Computed values

Compound	System	Functional	Remark	Result
an O vacancy near the interface of amorphous SiO2 on amorphous InGaZnO4	3.0 Å into the amorphous SiO2 from interface 2, at a site bonded to 2 Si	TASK	one site in one model; not converged with the cell's size; the same calculation in HSE06 missed its lab check	effective U for charge state +1 -3.12 eV
single O2 molecule in an interstitial position in amorphous 1:5 Ga-Zn oxide	at a site beside a void where it rests at charge 0 as a triplet O2 molecule, with O bonded to no metal, and O bonded to Zn at 2.46 Å	DD-PBE0	a learned potential made the glass; not checked against measurements, and a related check on crystals missed; one site in one model; includes a lasting rearrangement of the glass	effective correlation energy U 0.59 eV
an interstitial O2 molecule in amorphous In-Ga-Zn oxide (In:Ga:Zn = 1:2:1)	at a site beside a void where it rests at charge 0 as a triplet O2 molecule, with O bonded to no metal, and O bonded to Zn at 2.46 Å	HISS	a learned potential made the glass; not checked against measurements, and a related check on crystals missed; one site in one model	effective correlation energy U -0.06 eV
an O vacancy near the interface of SiO2 on Si(001) (model 3)	2.7 Å into the amorphous SiO2 from interface 1, at a site bonded to 2 Si	r2SCAN	one site in one model; not converged with the cell's size; the same calculation in HSE06 missed its lab check	effective U for charge state +1 -3.40 eV
O vacancy in the vicinity of the a-InGaZnO4/a-Al2O3 interface	0.2 Å into the amorphous InGaZnO4 from interface 1, at a site bonded to 1 Al + 1 Ga + 1 Zn	r2SCAN	one site in one model; a lower structure may be missing; the same calculation in HSE06 missed its lab check	effective U for charge state +1 -1.02 eV
near-interfacial H_i defect in the SiO2-on-4H-SiC(1-100) structure	2.0 Å into the 4H-SiC from interface 1, bonded to 1 C + 1 Si at charge +1, bonded to 1 C at charge -1	HISS	one site in one model; the same calculation in HSE06 missed its lab check	effective U for charge state 0 -0.33 eV
an S vacancy near the interface of amorphous HfO2 on monolayer WS2	1.5 Å into the monolayer WS2 from interface 1, at a site bonded to 3 W	HSE06+D3(BJ)	one site in one model; this method missed its lab check	effective U for charge state -1 0.63 eV
O vacancy near the interfaces of ZrO2 over SiO2 on Si(001)	2.2 Å into the amorphous SiO2 from interface 1, the upper (001) face of Si against SiO2, at a site bonded to 2 Si	r2SCAN	one site in one model; not converged with the cell's size; the same calculation in HSE06 missed its lab check	effective U for charge state +1 0.02 eV
interstitial O in a-InGaZnO4 cooled at a rate of 3 K ps⁻¹	at a site where it rests at charge 0 as a peroxide ion, with O bonded to Ga at 1.89 Å, In at 2.19 Å, and O bonded to Zn at 1.96 Å, In at 2.25 Å, Ga at 2.33 Å	HSE06 (relaxed in HSE06)	a learned potential made the glass; not checked against measurements, and a related check on crystals missed; one site in one model	effective correlation energy U -0.72 eV
N_O in amorphous In-Zn oxide (In:Zn = 2:1)	at an O site originally bonded to Zn at 1.96 Å, Zn at 2.04 Å, In at 2.13 Å, In at 2.20 Å	HSE06 (relaxed in HSE06)	a learned potential made the glass; not checked against measurements, and a related check on crystals missed; one site in one model	effective correlation energy U -0.16 eV
oxygen interstitial (O_i) in amorphous In-Zn oxide with In:Zn = 5:1	at a site where it rests at charge 0 as a peroxide ion, with O bonded to In at 2.16 Å, In at 2.24 Å, and O bonded to In at 2.16 Å, In at 2.28 Å	HSE06	a learned potential made the glass; not checked against measurements, and a related check on crystals missed; a single hole may be bound too weakly; one site in one model; includes a lasting rearrangement of the glass	effective correlation energy U -0.91 eV
missing O atom near the interface of an Al2O3 film on GaN(0001)	3.1 Å into the amorphous Al2O3 from interface 1, the Ga face, (0001), of GaN against Al2O3, at a site bonded to 3 Al	HISS	one site in one model; not converged with the cell's size; a lower structure may be missing; the same calculation in HSE06 missed its lab check	effective U for charge state +1 -0.27 eV